DFT results

V6WO12 (space group #148) by PET-OMat-S (machine-learned potential) → shear modulus (Hill average) 75.23 GPa, Young's modulus (Hill average) 198.2 GPa, elastic constant C11 278.6 GPa, elastic constant C12 147.5 GPa, elastic constant C13 112.5 GPa, elastic constant C33 324.0 GPa
Rb3LuSc2Po6 (space group #12) by LC-ωPBE → shear modulus (Hill average) 18.72 GPa, Young's modulus (Hill average) 46.71 GPa, highest zone-centre vibration of the computed cell 227.4 cm⁻¹, energy of mixing from RbScPo2 and RbLuPo2 in the R-3m structure 2.381 meV/atom, Poisson's ratio (Hill average) 0.248, longitudinal speed of sound in a polycrystal 2.881 km/s
Be2CuGaSe4 (space group #121) by r²SCAN → shear modulus (Hill average) 41.68 GPa, Young's modulus (Hill average) 105.8 GPa, elastic constant C11 112.9 GPa, elastic constant C12 55.97 GPa, elastic constant C13 58.07 GPa, elastic constant C33 116.5 GPa
NbWPtAl3 (space group R3m) by r²SCAN → shear modulus (Hill average) 127.5 GPa, Young's modulus (Hill average) 314.6 GPa, energy of mixing from W2PtAl3 and Nb2PtAl3 in the R-3m structure -32.18 meV/atom, Poisson's ratio (Hill average) 0.234, longitudinal speed of sound in a polycrystal 6.019 km/s, transverse speed of sound in a polycrystal 3.548 km/s
AcSbOSe2 (space group #129) by SevenNet-l3i5+D3(BJ) (machine-learned potential) → shear modulus (Hill average) 18.38 GPa, Young's modulus (Hill average) 50.53 GPa, elastic constant C11 123.7 GPa, elastic constant C12 66.93 GPa, elastic constant C13 44.70 GPa, elastic constant C33 74.68 GPa
rutile TiO2 (space group P42/mnm) by vdW-DF-cx → shear modulus (Hill average) 96.48 GPa, Young's modulus (Hill average) 253.6 GPa, elastic constant C11 259.2 GPa, elastic constant C12 215.7 GPa, elastic constant C13 162.2 GPa, elastic constant C33 489.4 GPa [expt.: shear modulus 111.5 GPa (polycrystal, 298 K, density 4250 kg/m3, read from graph), Young's modulus 283 GPa (rutile, ceramic), C11 284.2 GPa (rutile, single crystal, 100 K), C12 173.3 GPa (rutile, single crystal), C13 147 GPa (rutile, single crystal), C33 483.95 GPa (rutile, single crystal, 298 K)]
RhPtGe2 (space group Pmn21) by PET-OMat-S (machine-learned potential) → shear modulus (Hill average) 61.08 GPa, Young's modulus (Hill average) 161.8 GPa, Poisson's ratio (Hill average) 0.324, longitudinal speed of sound in a polycrystal 4.541 km/s, transverse speed of sound in a polycrystal 2.316 km/s, elastic Debye temperature 305.6 K
Pd4Ag2Hg (space group #71) by SevenNet-l3i5 (machine-learned potential) → shear modulus (Hill average) 35.06 GPa, Young's modulus (Hill average) 96.32 GPa, highest zone-centre vibration of the computed cell 171.3 cm⁻¹, energy of mixing from Pd4Ag3 and Pd4Hg3 in the Immm structure -7.374 meV/atom, Poisson's ratio (Hill average) 0.374, longitudinal speed of sound in a polycrystal 3.840 km/s
CoAg2Cu3 (space group #164) by PET-OMat-S (machine-learned potential) → shear modulus (Hill average) 37.81 GPa, Young's modulus (Hill average) 103.0 GPa, elastic constant C11 196.1 GPa, elastic constant C12 104.7 GPa, elastic constant C13 83.07 GPa, elastic constant C33 192.2 GPa
ordered Cd0.8Zn0.2S (space group #160) by Stillinger-Weber (force field) → shear modulus (Hill average) 40.96 GPa, Young's modulus (Hill average) 102.5 GPa, elastic constant C11 127.9 GPa, elastic constant C12 40.40 GPa, elastic constant C13 37.62 GPa, elastic constant C33 130.3 GPa
Y2Cu2Ga (space group #65) by SevenNet-l3i5 (machine-learned potential) → shear modulus (Hill average) 20.20 GPa, Young's modulus (Hill average) 54.83 GPa, Poisson's ratio (Hill average) 0.357, longitudinal speed of sound in a polycrystal 3.827 km/s, transverse speed of sound in a polycrystal 1.804 km/s, elastic Debye temperature 222.5 K
scheelite-type USiO4 by MACE-MPA-0 (machine-learned potential) → shear modulus (Hill average) 66.29 GPa, Young's modulus (Hill average) 179.2 GPa, elastic constant C11 301.1 GPa, elastic constant C12 168.1 GPa, elastic constant C13 152.3 GPa, elastic constant C33 265.1 GPa